Calculated properties

We ran r2SCAN on r2SCAN+rVV10 geometries on a freestanding Hf₀.₅Zr₀.₅O₂ membrane with (101) faces and 6 cation layers, derived from the tetragonal P42/nmc polymorph (indexed on a 3.6 × 3.6 × 5.2 Å cell, Hf and Zr in alternate planes, bare, doped with 1 La for Hf and 1 F for O per 45 Å² cell, dopants in the middle layers) (remark: not checked against measurements; the doped film is only metastable) and found that its La dopant solution energy vs. hexagonal La₂O₃ and HF taken in and monoclinic HfO₂ and H₂O expelled is -0.917 eV per La and its absolute change in vacuum-level offset upon doping is 0.20 eV.